First-principles data

With optPBE-vdW, we obtain for Bi4Si3O12 (space group I-43d) (remark: doubtful: it includes the strain energy of another functional's geometry) a ΔE_f of -2.18 eV atom⁻¹.

With HSE06 hybrid DFT, we obtain for BaSr2O3 (space group Immm) a ΔE_f of -2.67 eV atom⁻¹.